HfW2MoSi7As (Amm2, #38), intermediate pair
functional: WC
remark: doubtful: it includes the strain energy of another functional's geometry
pair binding energy (negative = bound): 0.041 eV

Nb2W2Se7Te (P1), As substituting for Se (site 3 of 7), 1 in 14
functional: HSE06+D3(BJ)
remark: doubtful: the cells may differ in a second way, such as a distortion that only some of them made, so their differences needn't come from the stated change
energy of substitution: 1.60 eV

SiSn (P3m1)
functional: HSE06
calculated largest Eg near the Fermi energy: 0.834 eV
calculated E_gap (HOMO-LUMO): 0.834 eV

manganese diboride (MnB2) (P6/mmm, #191), V_{Mn}⁰, calculated in a cell of 24 atoms
functional: PBEsol
mean radial displacement of the defect's first coordination shell (positive outward): -0.037 Å
maximum host-atom displacement: 0.045 Å

In3NP2 (Cmc21, #36), (1 1 0) surface plane, 3.8 Å slab
functional: r2SCAN
γ_surf: 0.55 J m⁻²

Ca2Cu4Zn3Al (P-4m2, #115), V_{Ca}⁰, calculated in a cell of 30 atoms
functional: SOGGA11
average DOS within approximately ±0.4 eV of the Fermi level: 0.447 states/eV per atom

ZrAg2In (Fm-3m, #225), (1 1 0) surface plane, 9.5 Å slab
functional: r2SCAN+SOC
γ_surf: 1.25 J m⁻²

Ti6Ga2P (P-62m, #189)
functional: HSE06
average DOS within approximately ±0.4 eV of the Fermi level: 0.609 states/eV per atom